cobalt metal (space group Fm-3m, cubic), Mn_Co-C_i pair, 108-site cell, pair distance 1.95 Å, 4 common host neighbours, C with 5 Co neighbours, moments antiparallel; r2SCAN; minimum C-Co distance: 1.82 Å